{"compound": "Si dangling bond (backed by three C) with added NH2 near the interface of SiO2 on the polar faces of 4H-SiC", "system": "0.8 Å into the 4H-SiC from interface 1, the Si face, (0001), of 4H-SiC against SiO2", "method": "HISS", "remark": "one site in one model; shallow levels aren't counted; a lower structure may be missing; the passivant also bonds to other atoms", "stable charge state across the 4H-SiC band gap [e]": 0.00}